Y3LuO6 in R3 by PBE (remark: doubtful: it includes the strain energy of another functional's geometry) -> E_mix (ref. Y2O3 and Lu2O3, both R-3c) -0.147 meV/atom